Computed values

[r2SCAN+rVV10//rev-vdW-DF2] CH3C(C)CH3* → CH3C(C)CH2* + H* on Ru(0001) (remark: not checked against measurements): reaction energy with each species adsorbed separately = -0.39 eV
[optB88-vdW//rev-vdW-DF2] the reaction BH3* → BH2* + H* on Mo(110) (remark: not checked against measurements): reaction energy with each species adsorbed separately = -0.17 eV